DFT results

Task: estimate the PBEsol result for Pca2₁ ZrO2 with La on 12.5% and W on 6.25% of the cation sites (zero stress, single Zr26La4W2O64 SQS, single domain, axis 1 ∥ long axis, axis 3 ∥ P (fluorite reference)) (remark: not checked against measurements).
Answer: C44 65 GPa, C55 57 GPa and C66 84 GPa

Q: What does r2SCAN+rVV10 give for the reaction Si-O + CH3OH → Si-OCH3 + H-O of one molecule with one Si-O bond in OSG (SiCOH) with one methyl group per three Si atoms (modeled as Si30C10O55H30) (transition state for one representative 1.64 Å bond, attacked Si coordinated to 3 O and 1 C, leaving O coordinated to 2 Si at 132° to that bond) (remark: the glass is a bond-switching model)?
A: The Bader effective charge of the Si being attacked is 3.16 e, the Bader charge of the leaving oxygen is -1.55 e, the q_Bader(O of the molecule) is -1.34 e and the net Bader charge on the transferring H is 0.66 e.

Q: What does HSE06 give for an N-vacancy defect near the interface of pseudomorphically strained Al0.5Ga0.5N on GaN(0001) (3.6 Å into GaN from interface 2, N-face GaN (000-1) / Al0.5Ga0.5N, 4-fold Ga coordination) (remark: one site in one model; this method missed its lab check)?
A: The isotropic Ga-69 hyperfine coupling constant of the atom with the largest spin density, charge state 0 is 884.9 MHz.

Q: What does r²SCAN give for a Ga atom (bonded to 4 O at 1.83 to 1.92 Å) (the lower in coupling of 2 such) in amorphous Ga2O3 (defect-free, quenched sample 6) (remark: such values missed their lab check; a learned potential made the glass; the sign means little, as η is near 1)?
A: The ⁷¹Ga quadrupole coupling C_Q (eQV_zz/h) is -18.3 MHz and the quadrupolar asymmetry is 0.91.

Q: What does BEEF-vdW on rev-vdW-DF2 geometries give for an ordered monolayer of the carboxylic acid C12H24O2 (R-COOH → RCOO* + ½ H2, R = undecyl) on adsorbate-free Ni(111) surface (areal density 5.5 nm⁻², 2-molecule supercell) (remark: this kind of calculation missed its lab check; such changes were mostly too negative)?
A: The work function change upon coating is -1.30 eV.

Q: What does r²SCAN give for an O atom (bonded to 1 In, 1 Ga and 1 Zn; 3.34 Å from the defect) at an O vacancy (charge 0; the missing O was bonded to 2 In and 2 Zn; nearest metals In at 1.6 Å, Zn at 1.8 Å, In at 2.3 Å, Zn at 2.5 Å and Zn at 3.4 Å) in amorphous phase of In-Ga-Zn-O with 2:1:3 cation stoichiometry (remark: not checked against measurements; a learned potential made the glass; with the core hole its sign may differ)?
A: The O 1s binding energy shift in the initial-state approximation, relative to the O mean in the pristine film is 0.00 eV and the O 1s binding energy shift without final-state effects, relative to the same atom in the absence of the defect is 0.09 eV.

Task: estimate the transition-state theory with Eckart tunneling on PBE0-D3(BJ)//ωB97X-D3(BJ) result for the gas-phase protolysis MgCp2 + HI → MgCpI + CpH (remark: the same calculation in ωB97M-V missed its lab check on rates).
Answer: log10 k at 100 °C (high-pressure limit, k in cm³ molecule⁻¹ s⁻¹) -15.4, log10 k at 200 °C (high-pressure limit, k in cm³ molecule⁻¹ s⁻¹) -14.8, log10 k at 300 °C (high-pressure limit, k in cm³ molecule⁻¹ s⁻¹) -14.4 and log10 k at 400 °C (high-pressure limit, k in cm³ molecule⁻¹ s⁻¹) -14.1

Task: estimate the ωB97X-D3(BJ) result for the gas-phase oxidative addition Ir(EtCp)(CO) + CH3CH2I → Ir(C2H5)(EtCp)I(CO).
Answer: Hirshfeld charge at the Ir center of the product 0.17 e

Task: estimate the HSE06 result for substitutional Mn in Ge (at the measured lattice, charge -2, spin 5/2, about Td symmetry, nucleus: Ge with 4 Ge at 2.44 to 2.45 Å, 6.19 Å from the atom with the most spin, mean of 12 alike) (remark: the isotropic part lacks core polarization).
Answer: germanium-73 hyperfine tensor eigenvalue closest to zero -1.31 MHz, ⁷³Ge hyperfine principal value A2 (ordered by magnitude) -1.33 MHz and principal ⁷³Ge HFCC of greatest magnitude -1.56 MHz

Task: estimate the LC-ωPBE-D3(BJ)/SMD//B3LYP-D4 result for cleavage of the Sn–O bond of SnF3–OSi(OH)3, a molecular model of tin silicate, by HF together with H3O⁺ in water (1 M pre-complexed etchant, +3 explicit H2O, new metal-ligand bond forms first) (remark: this method missed its lab check; the metal has fewer neighbors than in many solids, so may react far more easily than its film; the metal may hold too few waters; ωB97M-V's barriers on metals are below measured ones; forms with a further bridge, which can be much lower, were left out).
Answer: ΔG‡(25 °C, largest rise from reactants or any earlier minimum) 40.0 kJ/mol and log10(k_Eyring/s⁻¹) per bond at 25 °C with 1 mol/L pre-associated etchant 5.8

Task: estimate the transition-state theory on RPBE with r2SCAN+rVV10's prefactor result for a single Ni adatom on Cu(110) under 3% of biaxial compression (remark: not checked against measurements).
Answer: hop frequency per pathway in the second easiest direction at 25 °C 5.5e-12 s⁻¹, hop frequency per pathway in the second easiest direction at 100 °C 3.7e-07 s⁻¹, hop frequency per pathway in the second easiest direction at 250 °C 0.12 s⁻¹ and hop frequency per pathway in the second easiest direction at 400 °C 130 s⁻¹

Q: What does optB88-vdW//rev-vdW-DF2 give for the reaction AlI3* → AlI2* + I* on Al/Rh-terminated RhAl(110) precovered with 5.9 Cl per nm² (1.01 nm² cell) (remark: the same calculation in rev-vdW-DF2 missed its lab check on clean surfaces' barriers; an adsorbate has partly split; a ligand has nearly left the adsorbed molecule; the saddle has no imaginary mode on a rigid slab)?
A: The ETS − EIS, with the adsorbed reactant as initial state is 0.34 eV.

Q: What does RPBE//rev-vdW-DF2 give for H transfer from adsorbed cyclo[CH2CH2CH2CHCH2CH2CHCH] to the Rh(100) surface to form adsorbed cod (cod: 1,5-cyclooctadiene)?
A: The ETS − EIS, with the adsorbed reactant as initial state is 0.45 eV.

Q: What does r2SCAN-D4/SMD//B3LYP-D4 give for the cleavage of the Si–O bond in the cluster model Si(NH2)2(OH)–OSiH3 of silicon oxynitride by OH⁻ and N(CH3)4⁺ in water (reactants plus 3 explicit H2O, preformed etchant complex conc. 1 M, associative mechanism) (remark: this method missed its lab check)?
A: The ΔG‡(25 °C, largest rise from reactants or any earlier minimum) is 50.8 kJ/mol and the log10(k_Eyring/s⁻¹) per bond at 25 °C with 1 mol/L pre-associated etchant is 3.9.

Q: What does r2SCAN molecular dynamics give for the recoil ejection of MoH2 from the surface of initially bare Mo(110), then modified (added H: 28.6 per nm²) (kick along the outward normal to the group MoH2 as a whole, which has 6 Mo-Mo and 5 Mo-H bonds to the surface and whose Mo lies 1.59 Å below the highest atom, 0.84 nm² cell at 0 K, one trajectory after a recoil of 6.639 eV, the departing fragment being the kicked atoms with any ligands that hung on them, less any that have broken away)?
A: The sum of the atomic-sphere magnetic moments of the departing fragment at 193.99 fs is 1.88 μ_B.

Task: estimate the RPBE//r2SCAN+rVV10 result for the etch step (*NH)2(*O)Si(OH) + HF(g) → (*NH)2SiF(OH) + *OH (HF breaking the Si-O back bond) on NH2/OH/NH-terminated a-Si2N2O (1.7, 3.4 and 3.4 groups/nm², respectively) (Si site with initial bond lengths Si-O 1.62, 1.66 Å and Si-N 1.70, 1.73 Å, breaking the 1.66 Å bond, 1.18 nm² cell) (remark: not checked against measurements; one patch of a glass that a learned potential made; one site of one small amorphous model; the product has a lower form; the surface is metastable, as it has a lower form).
Answer: energy change on forming the product from the separated reactants at the most favourable site identified -0.52 eV

Task: estimate the rev-vdW-DF2 result for Ni(iPr-dad)2 adsorbed on Al/Ni-terminated NiAl(110) precovered with 0.6 iPr-dad per nm² (1.64 nm² cell, iPr-dad: 1,4-diisopropyl-1,4-diazabutadiene).
Answer: q_Bader(ads) 0.04 e, adsorption-induced work function shift Δφ -0.57 eV and maximum harmonic vibrational wavenumber of the adsorbate 3095 1/cm

Q: What does r²SCAN give for an O atom (bonded to 3 In and 1 Zn at 2.09 to 2.33 Å) in amorphous phase of In-Ga-Zn-O with 10:1:1 cation stoichiometry (defect-free quenched configuration #5) (remark: such values missed their lab check; a learned potential made the glass)?
A: The C_Q(¹⁷O) is -4.46 MHz and the quadrupolar asymmetry is 0.22.

Q: What does r2SCAN molecular dynamics give for one impact of a neutral 25 eV Ar atom on bare α-Al2O3(0001) (incident along the normal, on a line that passes 0.74 Å from O 0.1 Å below the top and 1.36 Å from Al at the top, slab at 0 K, depths below the host's highest atom, negative above it) (remark: the total energy wasn't well conserved; one trajectory, not a mean)?
A: The Ek(projectile) at t = 1.2 fs is 25.03 eV, the Ek(projectile) at t = 7.1 fs is 25.05 eV, the Ek(projectile) at t = 13 fs is 24.75 eV, the Ek(projectile) at t = 18.9 fs is 22.07 eV, the Ek(projectile) at t = 26.5 fs is 10.05 eV and the Ek(projectile) at t = 43.7 fs is 0.76 eV.

Task: estimate the r2SCAN+rVV10 result for (Y, F)-codoped Hf0.5Zr0.5O2 in the antipolar Pbca structure (12.5% cation and 6.25% anion substitution, respectively) (fully relaxed Hf14Zr14Y4O60F4 supercell, one special quasi-random structure).
Answer: effective coordination of O atoms 3.4, mean bond length at O sites 2.148 Å, effective coordination of F atoms 2.9 and mean bond length at F sites 2.229 Å

Q: What does r²SCAN give for W interstitial migration in C-type Y2O3 (path: the lowest for long-range travel, charge +2) (remark: the supercell may bias an open shell's anisotropy; not checked against measurements)?
A: The strain derivative of the migration barrier for biaxial strain in the (001) plane (tensile positive), minimum over orientations is -132 meV/%, the strain derivative of the migration barrier for biaxial strain in the (001) plane (tensile positive), maximum over orientations is 28 meV/%, the lowest (signed) strain coefficient of the migration energy among orientations, under uniaxial tension along [110] is -122 meV/% and the maximum strain derivative of the migration barrier over orientations, uniaxial stress along [110] (tensile strain positive) is 86 meV/%.

Q: What does r2SCAN on HSE06 geometries give for the complex formed by a native N interstitial and Al-site Sc in AlN (charge 0, spin 1/2, about Cs symmetry, nucleus: Al with 4 N at 1.81 to 1.87 Å, 1.81 Å from the atom with the most spin, mean of 2 alike) (remark: the isotropic part lacks core polarization)?
A: The isotropic component of the aluminum-27 hyperfine interaction is 42.8 MHz and the b(²⁷Al) = (A∥ − A_iso)/2 is 6.25 MHz.

Q: What does HSE06 give for Mg on Hf's site next to interstitial Cu in monoclinic HfO2 (space group P21/c) (charge 0, spin 1/2, about C1 symmetry, nucleus: Cu with 4 O at 1.90 to 1.95 Å, 1 Mg at 2.46 Å and 1 Hf at 2.65 Å, part of the defect and with the most spin) (remark: transition-metal guests' couplings missed their lab check; much of the isotropic part may be the PAW potential's error; the orbital term is left out, and may be large)?
A: The ⁶³Cu HFC principal component of least magnitude is -76.5 MHz, the principal value of A(⁶³Cu) with the second-largest magnitude is -92.5 MHz, the largest-magnitude principal value of the ⁶³Cu hyperfine tensor is -880 MHz and the core spin-polarization contribution to A_iso(⁶³Cu) is -202 MHz.

Task: estimate the LAK on r2SCAN geometries result for a Ga atom (bonded to 4 O; 2.88 Å from the defect) at interstitial H (charge +1; as a hydroxyl; nearest metals Ga at 2.4 Å, In at 2.5 Å, In at 2.5 Å, Zn at 2.7 Å and Ga at 2.9 Å) in amorphous phase of In-Ga-Zn-O with 1:3:2 cation stoichiometry (remark: such values missed their lab check; a learned potential made the glass).
Answer: ⁷¹Ga quadrupole coupling C_Q (eQV_zz/h) -9.5 MHz

Q: What does DD-PBE0 on HSE06 geometries give for B-site vanadium in zinc blende BN (charge -1, spin 3/2, about C3v symmetry, nucleus: N with 4 B at 1.56 to 1.59 Å, 3.01 Å from the atom with the most spin, mean of 3 alike)?
A: The ¹⁴N isotropic hyperfine coupling constant is 2.63 MHz, the dipolar hyperfine coupling T of ¹⁴N (A∥ = A_iso + 2T) is 0.19 MHz, the e²Qq/h (¹⁴N) is 0.22 MHz and the Voronoi atomic spin population ρ is 0.005 electrons.

Q: What does r2SCAN+rVV10 give for Cl-substitutional P in freestanding ML BiOCl (remark: one charge is never the lowest in HSE06 (negative U); such values missed their lab check)?
A: The ε(1-/2-) − Ev is 2.13 eV, the Ec − ε(1-/2-) is 1.07 eV and the position of the -1/-2 defect transition level relative to E_vac is -5.58 eV.

Q: What does PBEsol on HSE06 geometries give for the complex formed by a Cu interstitial defect and Si-site Ga in alpha-quartz SiO2 (defect charge +1, electron spin 1/2, point symmetry ~C1)?
A: The total spin population on the Cu atoms is 0.61 electrons, the total spin population on the Ga atoms is 0.00 electrons, the total spin population on the O atoms is 0.39 electrons and the total spin population on the Si atoms is 0.01 electrons.

Task: estimate the DD-PBE0 on HSE06 geometries result for B on C's site next to Cl on C's site in 4H-SiC (space group P63mc) (4H polytype, charge -1, spin 1/2, on the hexagonal site of C and the quasi-cubic site of C, about C1 symmetry, nucleus: C with 4 Si at 1.84 to 1.90 Å, 1.84 Å from the atom with the most spin).
Answer: isotropic ¹³C hyperfine coupling constant 35.8 MHz, b(¹³C) (where A∥ = a + 2b) 2.18 MHz and Voronoi atomic spin population ρ 0.034 electrons

Task: estimate the HSE06 ΔSCF on r2SCAN+rVV10 geometries result for a surface N atom (bonded to 2 Si, and to Si of the adsorbate; 0.2 Å below the adsorbate-free surface's top heavy atom) beside reacted SiH3(NiPr2) (split into C6H14NSi (on N and Si), H (on Si) and 2 × H (on N)) on clean β-Si3N4(0001) surface (surface coverage 0.67 nm⁻²) (remark: its lab check passed, but had no case like this; the surface is metastable, as it has a lower form; other products may be lower).
Answer: EB(N 1s) (adsorbate-free surface E_vac = 0, calibrated to one experimental line) 402.82 eV and N 1s BE shift from the substrate signal 0.16 eV

Q: What does r²SCAN give for In interstitial migration in Ti5Si3 (space group P6_3/mcm) (remark: not checked against measurements; a structure wasn't relaxed in its final electronic state)?
A: The diffusion barrier along [001] is 2.32 eV, the upper-bound activation energy for migration in three dimensions is 5.17 eV, the highest saddle-point energy along the In diffusion path relative to bulk In is 4.11 eV, the true interstitial energy above the ground-state configuration on a host lattice site is 1.07 eV and the interstitial migration energy Em along a path that never takes a substitutional site is 1.25 eV.

Q: What does optB88-vdW on rev-vdW-DF2 geometries give for an ordered monolayer of the phosphonic acid C8H19O3P (R-PO(OH)2 → RPO3H* + H*, R = octyl, H* on a surface anion) on bare tetragonal SrTiO3(001), TiO2-ended (areal density 4.95 nm⁻², 3-molecule supercell) (remark: not checked against measurements; a proton has passed between the heads, so the equation gives their average form)?
A: The grafting energy per molecule from the vapour onto the ungrafted surface (favourable when negative) is -3.47 eV.

Q: What does rev-vdW-DF2 with spin-orbit coupling give for a bilayer of GaSe-type Ga2SeTe (Se-Ga-Ga-Te from the bottom) on ZrSe2 in AbC BaaB stacking (stacking sequence read from the bottom up, capital letters denote anions, lattice-matched by strain) (remark: not checked against measurements; rough, as the gap is nearly or fully closed; a negative gap means that bands overlap)?
A: The calculated VBM–CBM gap is -0.10 eV.